DFT results

| crystal | space group | system | method | remark | result |
|---|---|---|---|---|---|
| MgAl₂TeSe₃ | Pnma | - | HSE06 | - | computed E_g 2.28 eV |
| Cu2CoScO5 | P63mc | - | r2SCAN+U | - | formation energy -1.65 eV/atom |
| BiAl₂Se₅ | P1 | - | r2SCAN+rVV10 | - | cell volume per atom 27.6 Å^3/atom |
| SrScZrAs₃ | P2₁/m | - | derived from r2SCAN and from the RPA on formation and cohesion (on r2SCAN's orbitals) | - | discrepancy in energy of formation between the random-phase approximation and the exchange-correlation functional 0.11 eV/atom |
| BaSrYTaO₆ | P4₂/n | - | r2SCAN | - | cell volume per atom 14.6 Å^3/atom |
| K4LiMn3H12 | Im-3m | - | r2SCAN | - | cell volume per atom 12.3 Å^3/atom |
| Cu₂In₂O₅ | Pna2₁ | - | a study of an altermagnet's splitting in HSE06 (with r2SCAN's k-mesh correction) | from a coarse k-mesh | HSE06-calculated average altermagnetic (AM) splitting of opposite-spin bands 0.004 eV |
| Hf₃FeCo₂N | F4̄3m | - | r2SCAN | - | formation energy -0.73 eV/atom |
| Mn₂O(PO₄) | C2/c | (001) facet, another cut | r2SCAN | may be polar | γ_surf 1.76 J/m^2 |
| NaLiHgO₂ | Cccm | - | HSE06 | - | computed E_g 4.00 eV |
| Y2Zn2O5 | I-42d | - | the learned potential PET-MAD, at its own relaxed structure and not DFT's | - | volume V after geometry optimisation with a machine-learned force field 12.01 Å^3/atom; MLIP formation energy (MLIP-relaxed structures) -2.788 eV/atom; energy relative to competing phases from a machine-learning potential at its own optimized geometries 114 meV atom⁻¹ |
| Mo₂CoNiPt₃ | I4mm | - | r2SCAN | the magnetic order is undecided | largest site-resolved magnetic moment 2.16 μB; saturation magnetization 0.38 T; magnitude of the spin polarisation of the Fermi-level density of states 30 %; lowest energy among non-FM spin configurations, referenced to FM 1 meV per magnetic atom |
| Ni₂Co₂SeS₇ | P1 | - | r2SCAN | - | density 4.94 g cm⁻³; energy relative to competing phases 22 meV atom⁻¹; atomisation energy per atom 3.91 eV/atom; DOS at the Fermi level 0.19 per eV per atom |
| Sr₅GeP₂ | P6₃/mmc | - | r2SCAN | - | cell volume per atom 34.2 Å^3/atom |
| Sc₂Ta₂N | C2/m | - | PET-OMat, harmonic, on a structure that the potential relaxed and DFT didn't | - | lowest Γ-point optical phonon frequency from a machine-learned potential (negative if imaginary) 9 cm^-1; highest Γ-point phonon frequency without LO-TO splitting (machine-learning potential) 552 cm^-1; lowest cell-doubling zone-boundary phonon frequency (MLIP, imaginary modes shown as negative) -20 cm^-1; imaginary soft-mode frequency from an ML potential (most negative value, 0 if none) -24 cm^-1; MLIP maximum phonon frequency 552 cm^-1 |
| LiMn₃ | Fm3̄m | - | r2SCAN | - | G 52 GPa; tensile modulus 119 GPa |